First-principles data

monoclinic Nb6C5 was studied in isotropic Eliashberg theory in r2SCAN, where its r2SCAN superconducting transition temperature from isotropic Eliashberg theory equals 3.5 K. As measured, Nb6C5 (phase not stated) has a superconducting temperature of 8.3 K (NbC0.83 with ordered carbon vacancies).
hexagonal Hf2CBi (space group P63/mmc, No. 194) was studied in isotropic Eliashberg theory in r2SCAN, where its r2SCAN superconducting transition temperature from isotropic Eliashberg theory equals 1.1 K.
ScNbGaC (space group P-6m2) was studied in isotropic Eliashberg theory in r2SCAN, where its r2SCAN superconducting transition temperature from isotropic Eliashberg theory equals 0.0 K.
Within isotropic Eliashberg theory in r2SCAN, InSb2Te4 (space group R-3m) is found to have a r2SCAN superconducting transition temperature from isotropic Eliashberg theory of 6.1 K.
tetragonal Sr2Al7Ge (space group P4mm, No. 99) was studied in isotropic Eliashberg theory in r2SCAN, where its r2SCAN superconducting transition temperature from isotropic Eliashberg theory equals 0.9 K.
orthorhombic TaPt3 (space group Pmmn, No. 59) was studied in isotropic Eliashberg theory in r2SCAN, where its r2SCAN superconducting transition temperature from isotropic Eliashberg theory equals 0.5 K.
Within isotropic Eliashberg theory in r2SCAN, ScZr2N3 (space group Immm) is found to have a r2SCAN superconducting transition temperature from isotropic Eliashberg theory of 3.0 K.
Within isotropic Eliashberg theory in r2SCAN, ScHf6N8 (space group Fm-3m) is found to have a r2SCAN superconducting transition temperature from isotropic Eliashberg theory of 0.6 K.
monoclinic Nd3Rh3Si (space group C2/m, No. 12) was studied in isotropic Eliashberg theory in r2SCAN, where its r2SCAN superconducting transition temperature from isotropic Eliashberg theory equals 0.3 K.
monoclinic LaPtCuSn2 (space group P21/m, No. 11) was studied in isotropic Eliashberg theory in r2SCAN, where its r2SCAN superconducting transition temperature from isotropic Eliashberg theory equals 0.4 K.
Within isotropic Eliashberg theory in r2SCAN, hexagonal Sc3Ir3Ge2B (space group P-62m, No. 189) is found to have a r2SCAN superconducting transition temperature from isotropic Eliashberg theory of 1.3 K.
Within isotropic Eliashberg theory in r2SCAN, trigonal Sn2Te3 (space group P-3m1, No. 164) is found to have a r2SCAN superconducting transition temperature from isotropic Eliashberg theory of 2.2 K.
rhombohedral Hf4TiC5 (space group R-3m, No. 166) was studied in isotropic Eliashberg theory in r2SCAN, where its r2SCAN superconducting transition temperature from isotropic Eliashberg theory equals 0.0 K.
Within isotropic Eliashberg theory in r2SCAN, rock salt ScSe (space group Fm-3m, No. 225) is found to have a r2SCAN superconducting transition temperature from isotropic Eliashberg theory of 10.1 K.
La3ZnO (space group Imma) was studied in isotropic Eliashberg theory in r2SCAN, where its r2SCAN superconducting transition temperature from isotropic Eliashberg theory equals 2.5 K.
monoclinic Zr4C2O (space group C2/m, No. 12) was studied in isotropic Eliashberg theory in r2SCAN, where its r2SCAN superconducting transition temperature from isotropic Eliashberg theory equals 0.2 K.
orthorhombic ScHf3 (space group Cmcm, No. 63) was studied in isotropic Eliashberg theory in r2SCAN, where its r2SCAN superconducting transition temperature from isotropic Eliashberg theory equals 0.0 K.
Within isotropic Eliashberg theory in r2SCAN, cubic NbPt6Ga (space group Fm-3m, No. 225) is found to have a r2SCAN superconducting transition temperature from isotropic Eliashberg theory of 0.0 K.
Within isotropic Eliashberg theory in r2SCAN, monoclinic Pd5Si2 (space group C2/c, No. 15) is found to have a r2SCAN superconducting transition temperature from isotropic Eliashberg theory of 0.1 K.
hexagonal Pr7Pt3 (space group P63mc, No. 186) was studied in isotropic Eliashberg theory in r2SCAN, where its r2SCAN superconducting transition temperature from isotropic Eliashberg theory equals 1.6 K.
Within isotropic Eliashberg theory in r2SCAN, tetragonal Ta5Ge3 (space group I4/mcm, No. 140) is found to have a r2SCAN superconducting transition temperature from isotropic Eliashberg theory of 0.7 K.
Within isotropic Eliashberg theory in r2SCAN, Hf3ZrN4 (space group P-6m2) is found to have a r2SCAN superconducting transition temperature from isotropic Eliashberg theory of 0.0 K.
Within isotropic Eliashberg theory in r2SCAN, antiperovskite La3InO is found to have a r2SCAN superconducting transition temperature from isotropic Eliashberg theory of 0.0 K. When it is measured, the superconducting temperature is 10 K (perovskite).
Within isotropic Eliashberg theory in r2SCAN, monoclinic HfZr3O (space group C2/m, No. 12) is found to have a r2SCAN superconducting transition temperature from isotropic Eliashberg theory of 0.0 K.